tetragonal AlPt5Ti [P4/mmm] by r2SCAN -> reflectivity at 450 nm 67 %, reflectivity at 550 nm 63 %, reflectivity at 633 nm 62 %, reflectivity at 650 nm 62 %
trigonal Au2YLaGe2 [P3m1] by r2SCAN -> reflectivity at 450 nm 46 %, reflectivity at 550 nm 59 %, reflectivity at 633 nm 63 %, reflectivity at 650 nm 64 %